DFT results

When ordered NbAs0.75P0.25(010) in Cm (5.1 Å film) is calculated with DFT (r2SCAN), the density of states within about 0.2 eV of the Fermi energy is 0.687 states/eV per atom.
When B incorporated on the C sublattice in CLi in Immm (under -1.5% of biaxial strain in the (100) plane, 1 in 16) is calculated with DFT (PBE) (remark: doubtful), the net μ_spin per cell is 1 μB and the largest local spin magnetic moment μ_spin is 0.345 μB.
When a neutral Bi-on-Sb antisite defect in a sheet of BiSbSnTe4 (28-atom cell, from the pure elements) is calculated with DFT (PBEsol) (remark: doubtful: it includes the strain energy of another functional's geometry), the defect formation enthalpy ΔHf is -0.29 eV.
We ran DFT (PBEsol) on Be2BiI(11-20) in P3m1 (4.1 Å film) (remark: doubtful: the cells may differ in a second way, such as a distortion that only some of them made, so their differences needn't come from the stated change) and found that its EA is 3.10 eV.